{"compound": "orthorhombic LiPb₂US₅", "space_group": "Cmc2₁", "method": "r2SCAN+rVV10 shifted to the HSE06 gap", "calculated absorption onset energy minus bandgap [eV]": 0.48, "direct absorption onset at α = 10 μm⁻¹ [eV]": 2.66, "absorption coefficient at 589 nm from direct transitions [per μm]": 1.1, "η_max of an ideal 0.5 μm thick solar cell (direct transitions only) [%]": 18.6}
{"compound": "hexagonal GaS", "space_group": "P6̄m2", "method": "r2SCAN+rVV10 shifted to the HSE06 gap", "calculated absorption onset energy minus bandgap [eV]": 0.52, "direct absorption onset at α = 10 μm⁻¹ [eV]": 3.99, "absorption coefficient at 589 nm from direct transitions [per μm]": 0.00, "η_max of an ideal 0.5 μm thick solar cell (direct transitions only) [%]": 4.6}
{"compound": "rhombohedral RbCeTeSe", "space_group": "R3m", "method": "r2SCAN+rVV10 shifted to the HSE06 gap", "calculated absorption onset energy minus bandgap [eV]": 0.12, "direct absorption onset at α = 10 μm⁻¹ [eV]": 3.89, "absorption coefficient at 589 nm from direct transitions [per μm]": 0.00, "η_max of an ideal 0.5 μm thick solar cell (direct transitions only) [%]": 7.2}
{"compound": "monoclinic AsS₂", "space_group": "C2", "method": "r2SCAN+rVV10 shifted to the HSE06 gap", "calculated absorption onset energy minus bandgap [eV]": 0.32, "direct absorption onset at α = 10 μm⁻¹ [eV]": 3.20, "absorption coefficient at 589 nm from direct transitions [per μm]": 0.00, "η_max of an ideal 0.5 μm thick solar cell (direct transitions only) [%]": 5.7}